Computed values

## monoclinic CuBiO2F (Cc)
r²SCAN+rVV10 results
energy of formation: -1.39 eV per atom

## orthorhombic TiHf3N5 (Cmcm)
DFT (r2SCAN) results
energy of formation: -1.76 eV per atom

## Li2Sn3S4 (R-3m)
r²SCAN+rVV10 results
energy of formation: -0.69 eV per atom

## rhombohedral barium cerate
DFT (r2SCAN) results
energy of formation: -3.42 eV per atom
measured: BaCeO3 (perovskite, Pnma): formation enthalpy = -1688.6 kJ/mol, or -3.5002 eV/atom (powder, 298 K, solution calorimetry)

## monoclinic NbMnCaN3 (Cc)
DFT (r2SCAN) results
energy of formation: -1.11 eV per atom

## triclinic Cu5O4F (P-1)
DFT (r2SCAN) results
energy of formation: -0.86 eV per atom

## hexagonal C3N4 (carbon nitride) (P63/mmc), NM calculation
r²SCAN+rVV10 results
energy of formation: 0.26 eV per atom

## RbCuGe2Te3 (P63/m)
r²SCAN+rVV10 results
energy of formation: -0.29 eV per atom

## tetragonal MgCN2 (magnesium cyanamide) (I-42d)
DFT (r2SCAN) results
energy of formation: -0.18 eV per atom
measured: MgCN2 (R-3m): formation enthalpy = -60.3 kcal/mol (298 K)

## monoclinic MoSi2O7 (P21)
r²SCAN+rVV10 results
energy of formation: -2.64 eV per atom

## cubic FeMo3 (Pm-3n)
DFT (PBEsol) results
energy of formation: 0.06 eV per atom

## tetragonal W6Ge (P4/mmm)
DFT (r2SCAN) results
energy of formation: 0.04 eV per atom

## 1T'''-molybdenum disulfide (P31m)
r²SCAN+rVV10 results
energy of formation: -0.79 eV per atom
measured: MoS2 (P63/mmc): formation enthalpy = -275.31 kJ/mol (298 K)

## orthorhombic Fe2SrO5 (Pmc21)
r²SCAN+U results
energy of formation: -1.66 eV per atom

## orthorhombic GaRuMn3Sb5 (Cmmm)
r²SCAN+rVV10 results
energy of formation: -0.07 eV per atom

## tetragonal Be6Pd4CoFe (P4/mmm)
DFT (r2SCAN) results
energy of formation: -0.41 eV per atom

## monoclinic MoSc2O5 (C2/c)
DFT (r2SCAN) results
energy of formation: -3.09 eV per atom

## monoclinic VRu2O4F2 (P21/c)
r²SCAN+U results
energy of formation: -1.84 eV per atom

## monoclinic Ta2FeTe6 (P21/m)
r²SCAN+rVV10 results
energy of formation: -0.28 eV per atom

## rhombohedral Cu2FeHf (R3m)
DFT (r2SCAN) results
energy of formation: -0.16 eV per atom

## orthorhombic ZrC2N4 (Pbca)
r²SCAN+rVV10 results
energy of formation: -0.63 eV per atom

## rhombohedral HfCu2O4 (R-3m)
DFT (r2SCAN) results
energy of formation: -1.75 eV per atom

## tetragonal Mn2MgCSb (P4/mmm)
DFT (r2SCAN) results
energy of formation: -0.09 eV per atom

## triclinic Ru4Y11Gd4CaI20 (P1)
DFT (r2SCAN) results
energy of formation: -1.26 eV per atom

## tetragonal ZnCdB2As4 (I-42m)
r²SCAN+rVV10 results
energy of formation: 0.02 eV per atom

## orthorhombic GaCr6MgLiC3 (Ama2)
DFT (r2SCAN) results
energy of formation: 0.05 eV per atom

## triclinic Zn2CoSi (P1)
DFT (r2SCAN) results
energy of formation: -0.19 eV per atom

## triclinic TeSeO (P-1)
r²SCAN+rVV10 results
energy of formation: -0.53 eV per atom

## LiMn2Pd3 (Pmma)
DFT (r2SCAN) results
energy of formation: -0.51 eV per atom

## orthorhombic BiGeSe4 (Pbcn)
r²SCAN+rVV10 results
energy of formation: -0.32 eV per atom

## monoclinic Nb2O5 (niobium pentoxide) (C2/c)
r²SCAN+rVV10 results
energy of formation: -2.90 eV per atom
measured: Nb2O5 (phase not stated): formation enthalpy = -1905 kJ/mol, or -2.821 eV/atom (298 K)

## triclinic MoLa3O6 (P-1)
DFT (r2SCAN) results
energy of formation: -3.23 eV per atom